Computed values

Formula & Case & Functional & Remark & Result \\
\hline
amorphous Ga-Zn oxide (Ga:Zn = 1:2) & O atom (of a hydroxyl; neighbours Zn at 2.06 Å (which has 4 O), Zn at 2.08 Å (4 O), Zn at 2.08 Å (4 O); H at 0.968 Å; 0.97 Å from the defect) at interstitial H (charge -1; as a hydroxyl; nearest metals Zn at 2.4 Å, Zn at 2.6 Å, Zn at 2.6 Å, Zn at 2.6 Å and Zn at 2.7 Å) & LAK on r2SCAN geometries & such values missed their lab check; a learned potential made the glass; metals trap two of the electrons, and in HSE06 such forms are almost never as stable as charge +1; includes a lasting rearrangement of the glass & NQCC C_Q for ¹⁷O -7.01 MHz; EFG asymmetry parameter η 0.47 \\
a-InZnO (In:Zn = 2:1) & O atom (bonded to 3 In and 1 Zn at 1.95 to 2.25 Å), defect-free, quenched sample 7 & HSE06 on r2SCAN geometries & such values missed their lab check; a learned potential made the glass & NQCC C_Q for ¹⁷O -2.13 MHz \\
amorphous indium gallium zinc oxide with an atomic ratio of In:Ga:Zn = 10:1:1 & O atom (bonded to 3 In and 1 Ga at 1.94 to 2.29 Å), defect-free, quenched sample 5 & r2SCAN & such values missed their lab check; a learned potential made the glass & NQCC C_Q for ¹⁷O 4.88 MHz; EFG asymmetry parameter η 0.23 \\
amorphous Ga-Zn oxide (Ga:Zn = 5:1) & O atom (bonded to 3 Ga; 3.62 Å from the defect) at an O vacancy holding one H (charge +1; as H on metal; the missing O was bonded to 3 Ga; nearest metals Ga at 1.6 Å, Ga at 1.9 Å, Ga at 3.0 Å, Ga at 3.2 Å and Ga at 3.6 Å) & r2SCAN & such values missed their lab check; a learned potential made the glass; includes a lasting rearrangement of the glass & NQCC C_Q for ¹⁷O 5.11 MHz; EFG asymmetry parameter η 0.47 \\